formula, symmetry, functional, cell volume per atom [Å³/atom]
AuSn2In, P4/mmm, DFT (r2SCAN), 24.0